DFT results

PBEsol run on Y3NiAl3Ge2 (P-62m) finished: formation energy = -0.80 eV per atom
SevenNet-0 (machine-learned potential) run on VNi2 (Cmcm) finished: formation energy = -0.24 eV per atom
r2SCAN+rVV10 run on SnMoS4 (R3m) (remark: doubtful: it includes the strain energy of another functional's geometry) finished: formation energy = -0.56 eV per atom
r2SCAN run on ordered ZnS0.4Se0.6 (Imm2) finished: formation energy = -0.90 eV per atom
GAM run on scheelite LuVO4 (remark: doubtful: it includes the strain energy of another functional's geometry) finished: formation energy = -2.54 eV per atom
r2SCAN run on LiScTe2 (R-3m) finished: formation energy = -1.39 eV per atom
HSE06 run on BePb2S3 (Immm) finished: formation energy = -0.41 eV per atom
WC run on Cs3AgTe (P63/m) finished: formation energy = -0.67 eV per atom
MS-PBEl run on La2NiSi3 (Pmm2) finished: formation energy = -0.74 eV per atom
RPA@r2SCAN run on NaRhS2 (R-3m) finished: formation energy = -0.97 eV per atom
WC run on Sr2CuAg3Te4 (C222) (remark: doubtful: it includes the strain energy of another functional's geometry) finished: formation energy = -0.63 eV per atom
r2SCAN run on Ni6GeSi2 (P-62m) finished: formation energy = -0.42 eV per atom
SevenNet-l3i5 (machine-learned potential) run on WRu2VC4 (Pmm2) finished: formation energy = 0.17 eV per atom
BEEF-vdW run on Ba2SeH2 (I4/mmm) finished: formation energy = -1.15 eV per atom
PBEsol run on W6Pb2GeP3 (Cmm2) finished: formation energy = 0.13 eV per atom
r2SCAN run on CsYRuH6 (F-43m) finished: formation energy = -0.26 eV per atom
TPSS run on Sc2Zn (I4/mmm) finished: formation energy = -0.22 eV per atom
LAK run on Pb2C (I-4m2) (remark: doubtful: it includes the strain energy of another functional's geometry) finished: formation energy = 1.07 eV per atom
r2SCAN run on Ga7As4Sb3 (R3m) finished: formation energy = -0.32 eV per atom
HSE06 run on ScAlTe3 (P21/m) finished: formation energy = -0.94 eV per atom
RPA@r2SCAN run on KSeBiS (Cm) (remark: doubtful: it includes the strain energy of another functional's geometry) finished: formation energy = -0.84 eV per atom
PBEsol run on LiK2BiF6 (R-3) finished: formation energy = -2.66 eV per atom
PET-MAD-S 1.6 (machine-learned potential) run on ordered In0.5Al0.25Ga0.25Te0.75Se0.25 (Cm) finished: formation energy = -0.48 eV per atom
HSE06 run on Cs2InBr5 (P4/mmm) finished: formation energy = -1.55 eV per atom